Calculated properties

PET-MAD-S 1.6 (machine-learned potential) predicts that ZnTiGa2 (P4/mmm) (on the lattice of MgTiGa2) has an elastic stiffness constant C44 of 30.97 GPa, a ν_VRH of 0.305, a longitudinal acoustic velocity (polycrystalline average) of 4.265 km s⁻¹, a polycrystalline transverse sound velocity of 2.261 km s⁻¹ and a ΘD (elastic) of 296.5 K.

PET-OMat-S (machine-learned potential) gives MgScGa6 (P4/mmm) an elastic stiffness constant C44 of 18.82 GPa, a ν_VRH of 0.360, a longitudinal acoustic velocity (polycrystalline average) of 3.806 km s⁻¹, a polycrystalline transverse sound velocity of 1.780 km s⁻¹ and a ΘD (elastic) of 226.8 K.